Within HSE06 + SOC, conduction electrons in As2 Mg1 O6 (space group P-31m, No. 162) is found to have an absolute Seebeck coefficient S(T = 900 K) at doping level N = 1e+18 cm⁻³ of -516 μV K⁻¹, an absolute Seebeck coefficient S(T = 900 K) at doping level N = 1e+19 cm⁻³ of -320 μV K⁻¹ and an absolute Seebeck coefficient S(T = 900 K) at doping level N = 1e+20 cm⁻³ of -142 μV K⁻¹.
Hole transport in ordered In<sub>0.5</sub>Al<sub>0.5</sub>Sb (space group R3m, No. 160) was studied in r2SCAN + SOC (remark: The undoped crystal's own electrons and holes change the coefficient by 10 μV/K or more up to 10¹⁸ per cm³ at 900 K, and the second set's often at heavier doping and lower temperature too. Those values hang on the gap, and on giving electrons and holes the same relaxation time. r2SCAN usually makes a gap too narrow. HSE06 gives these bands a gap of 0.91 eV), where its absolute Seebeck coefficient S(T = 900 K) at doping level N = 1e+18 cm⁻³ equals 347 μV K⁻¹, its absolute Seebeck coefficient S(T = 900 K) at doping level N = 1e+19 cm⁻³ equals 359 μV K⁻¹, its absolute Seebeck coefficient S(T = 900 K) at doping level N = 1e+20 cm⁻³ equals 193 μV K⁻¹ and its absolute Seebeck coefficient S(T = 900 K) at doping level N = 1e+21 cm⁻³ equals 74 μV K⁻¹.